Calculated properties

| Compound | Symmetry | Case | Functional | Result |
|---|---|---|---|---|
| bismuthinite (bismuth sulphide) | - | biaxially strained by -0.75% in the (100) plane | r²SCAN+D3(BJ)-ATM | strain energy Es 0.872 meV atom⁻¹; avg. in-plane stress (+ = tension) -0.713 GPa |
| In3GaAs3Sb | Pm | +0.75% uniaxial strain along [001] | DFT-r2SCAN | strain energy Es 0.399 meV atom⁻¹; uniaxial tensile stress (negative in compression) 0.597 GPa |
| D022 tantalum trialuminide | I4/mmm, no. 139 | biaxially strained by -1% in the (001) plane | EAM (force field) | strain energy Es 1.375 meV atom⁻¹; avg. in-plane stress (+ = tension) -1.372 GPa |
| zinc blende beryllium monoxide | - | biaxially strained by -1% in the (110) plane | MS2 | strain energy Es 2.600 meV atom⁻¹; avg. in-plane stress (+ = tension) -5.598 GPa |
| SrCaYAgSe4 | P2/m | -0.8% biaxial strain in the (001) plane | DFT-PBEsol | strain energy Es 0.913 meV atom⁻¹; avg. in-plane stress (+ = tension) -0.729 GPa |
| hexagonal dilithium peroxide | P63/mmc, no. 194 | [0001]–[11-20] shear strain: +4.5% | SevenNet-l3i5 (machine-learned potential) | strain energy Es 1.658 meV atom⁻¹; shearing stress (τ) 1.419 GPa |
| Hg2GeSiAs4 | I-4 | +2% uniaxial strain along [001] | DFT-r2SCAN | strain energy Es 1.597 meV atom⁻¹; uniaxial tensile stress (negative in compression) 1.058 GPa |
| ZnBeO2 | I-42d, no. 122 | under biaxial strain of +1.5% in the (100) plane, other dimensions fixed | DFT-r2SCAN | strain energy Es 4.576 meV atom⁻¹; avg. in-plane stress (+ = tension) 5.532 GPa |
| Al2GaInP2Sb2 | P2, no. 3 | under biaxial strain of +2.4% in the (001) plane, other dimensions fixed | DFT-PBEsol | strain energy Es 12.15 meV atom⁻¹; avg. in-plane stress (+ = tension) 3.013 GPa |
| In2Ba3O6 | I4/mmm, no. 139 | ε_[110] = -1%, uniaxial | DFT-r2SCAN | strain energy Es 0.908 meV atom⁻¹; uniaxial tensile stress (negative in compression) -1.682 GPa |
| SiO2 | P6322 | +2.4% uniaxial strain along [0001] | DFT-PBEsol | strain energy Es 6.087 meV atom⁻¹; uniaxial tensile stress (negative in compression) 5.188 GPa |
| ZnMgSeTe | R3m, no. 160 | biaxially strained by +1.6% in the (0001) plane | DFT-r2SCAN | strain energy Es 4.212 meV atom⁻¹; avg. in-plane stress (+ = tension) 1.536 GPa |